Simulation summary

Q: What does r2SCAN+rVV10 give for the etch step (*Ge)GeBr3 + HBr(g) → *GeH + GeBr4(g) (HBr breaking the last Ge-Ge back bond; once the site has reacted with 2 HBr) on dimerized Ge(100)-(2×1) with one terminal Ge-Br bond per dimer atom (1.28 nm² slab model) (remark: includes the strain of a crowded layer; may include the relief of strain in an etched pit)?
A: The newly formed Ge–H bond distance in the product state is 1.53 angstrom.